{"compound": "Zn3Se2Te", "space_group": "Cc", "method": "HSE06 hybrid DFT", "theoretical largest energy gap near the Fermi level [eV]": 2.148, "theoretical E_LUMO − E_HOMO [eV]": 2.148}
{"compound": "dimagnesium silicate (Mg₂SiO₄)", "space_group": "P-3m1, No. 164", "system": "Se replacing Si (Se_Si), 1 in 6", "method": "HSE06 hybrid DFT", "theoretical largest energy gap near the Fermi level [eV]": 4.586, "theoretical E_LUMO − E_HOMO [eV]": 4.586, "experiment": "undoped Mg2SiO4 (forsterite, Pnma): band gap 7.8 eV"}
{"compound": "YScCu2O4", "space_group": "P-3m1", "system": "Zn substituting for Cu, 1 in 8", "method": "B1WC", "theoretical largest energy gap near the Fermi level [eV]": 2.107, "total magnetic moment per cell [μB]": 1, "largest on-site spin moment [μB]": 0.186}
{"compound": "RuZn₄Cd₂", "space_group": "I4/mmm, No. 139", "method": "PET-OMat-S (machine-learned potential)", "bulk modulus K [GPa]": 93}
{"compound": "Bi₂Sb₂Se₃Te₃", "system": "S replacing Se (S_Se) (3-fold site) in a sheet, 1 in 6", "method": "LAK", "remark": "doubtful", "E_vac − E_VBM [eV]": 5.46}
{"compound": "SrCuBi(11-20) surface", "space_group": "P6₃/mmc, No. 194", "system": "4.6 Å film", "method": "r2SCAN+D3(BJ)-ATM+SOC", "surface energy [J/m2]": 0.80}
{"compound": "Al₄NPAs₂", "space_group": "I-42m, No. 121", "method": "WC", "theoretical VBM–CBM gap [eV]": 0.50}
{"compound": "ScTaO4", "space_group": "Pmn21", "system": "(100) surface, 7.8 Å film", "method": "DFT (PBEsol)", "electron affinity χ [eV]": 2.88}